Simulation summary

ZnBe4S5 [P21, monoclinic] / DFT (r2SCAN) / volume 15.4 Å³/atom